First-principles data

Within DFT (PBEsol), SrF2(0 0 1) (Pnma, no. 62) (3.7 Å film) is found to have a mean nearest-neighbour (NN) spacing of 2.361 angstrom, a film thickness t from the outermost nuclear positions of 2.286 angstrom and a shortest nearest-neighbor distance of 2.354 angstrom. Within DFT (PBE), the (010) surface of Ru2PAs (Pmc21) (12.9 Å film) is found to have a mean nearest-neighbour (NN) spacing of 2.293 angstrom, a film thickness t from the outermost nuclear positions of 11.68 angstrom and a shortest nearest-neighbor distance of 2.193 angstrom.